DFT results

Compound & Symmetry & System & Method & Result & measured \\
\hline
trigonal ordered MoS$_{0.25}$Se$_{1.75}$ & #156 & neutral Va$_\text{Mo}$ (site 2 of 4), 36-atom supercell & LDA & largest on-site spin moment 0.000 μ_B & - \\
hexagonal TaW$_2$N$_3$ & #187 & S$_\text{N}$ (next to 6 W), substituted fraction x = 1/12 & PBE & density of electronic states g(E) within roughly 0.4 eV on either side of the Fermi level 0.410 states/eV per atom & - \\
rhombohedral TaNbCN & #160 & (11-20)-oriented surface, 6.3 Å slab & PBE & density of electronic states g(E) within roughly 0.2 eV on either side of the Fermi level 0.548 states/eV per atom & - \\
Cd2SnGeO6 & R3 & neutral Cu interstitial, 40-atom cell & PBE & calculated energy of the lowest unoccupied state relative to the highest occupied state 0.000 eV & - \\
trigonal TaMoCN & #156 & W$_\text{Ta}$ (next to 6 C), substituted fraction x = 1/8 & PBE & ΔE$_{sub}$ 0.47 eV & - \\
tetragonal hafnium dioxide & #137 & (101)-oriented surface, 11.7 Å slab & rSCAN & conduction band minimum below the vacuum level 2.39 eV & HfO2 (phase not stated): electron affinity = 2.5 eV \\
orthorhombic silicon(IV) selenide & - & neutral Se$_\text{Si}$, supercell of 36 atoms, under silicon-rich conditions & PBE+D3(BJ) & defect formation enthalpy ΔH$_f$ 3.20 eV & - \\
Al2Ga3BN6 & P3m1 & - & PET-OMat-S (machine-learned potential) & transverse wave speed c$_T$ in a polycrystalline solid 5.150 km/s; elastic-constant Debye temperature T$_D$ 781.5 K & - \\